Computed values

We ran r²SCAN on L21 Fe2MnP and found that its magnetic moment is 0.00 μB per atom.
When NaLi(O2)2 in C2 is calculated with r²SCAN (remark: the magnetic order is undecided), the magnetic moment is 0.33 μB per atom.
When Mn4N3 in P4/mmm is calculated with r²SCAN, the magnetic moment is 0.08 μB per atom.
We ran r²SCAN+rVV10 on AlCu2BS4 in Pc and found that its magnetic moment is 0.00 μB per atom.
We ran r²SCAN+D3 on MgF2·5H2O in P-1 and found that its magnetic moment is 0.00 μB per atom.
When Mg2Na3SbO6 in C2/m is calculated with PBE, the magnetic moment is 0.00 μB per atom.
We ran r²SCAN on Fe2SrN3 in Cc and found that its magnetic moment is 0.00 μB per atom.
We ran r²SCAN on Mn2NaN3 in C2 (remark: the magnetic order is undecided) and found that its magnetic moment is 0.00 μB per atom.
We ran r²SCAN on V2HfLi2O5 in C2/m and found that its magnetic moment is 0.00 μB per atom.
When TaBi2O5F in Cm is calculated with HSE06, the magnetic moment is 0.00 μB per atom.
We ran r²SCAN+rVV10 on B2H6 in P21/c and found that its magnetic moment is 0.00 μB per atom.
We ran r²SCAN on AcRhTe in P213 and found that its magnetic moment is 0.00 μB per atom.